Computed values

Calculations on monoclinic RuSb7As24Te48 in Cm with r2SCAN+rVV10 yield an energy of formation of -0.01 eV per atom. Calculations on the (110) surface of orthorhombic Pd3P in Pnma with r²SCAN yield a surface energy of 1.27 J/m². With r2SCAN+rVV10, we obtain for the (0001) surface of trigonal ZrTeS in P3m1 a surface energy of 0.16 J/m². Calculations on wurtzite lithium bromide with DD-r2SCANH with spin-orbit coupling yield a calculated band gap of 7.88 eV. Experiment gives LiBr (rock salt, Fm-3m) a band gap of 7.6 eV (mostly low-temperature values). Calculations on the (310) surface of tetragonal CaCu4Sn2 in I4/mcm with r²SCAN (remark: on (310), with the saddle 0.90 eV below the gas) yield a barrier to splitting gaseous CO2 in r2SCAN of 0.00 eV. With RPBE, we obtain for the (110) surface of tetragonal YPt2Zn9 in I41/amd (remark: on (110), O next to Y, H to Pt and Y) a barrier to splitting adsorbed H2O in RPBE of 0.48 eV and a transition-state energy for splitting H2O in RPBE of -0.21 eV. Calculations on BiCu3Se4 in I-42m with r2SCAN+rVV10 yield an elongation of the equilibrium shape of 1, a flatness of the equilibrium shape of 1.052, a share of the equilibrium shape on its main form of face of 59 %, a mean surface energy of the equilibrium shape of 0.43 J/m², a formation energy of a 5 nm particle of -0.135 eV per atom and a sphericity of the equilibrium shape of 0.93. With r²SCAN, we obtain for orthorhombic calcium tin oxide an elongation of the equilibrium shape of 1.034, a flatness of the equilibrium shape of 1.02, a share of the equilibrium shape on its main form of face of 41 %, a mean surface energy of the equilibrium shape of 1.46 J/m², a formation energy of a 5 nm particle of -2.357 eV per atom and a sphericity of the equilibrium shape of 0.94.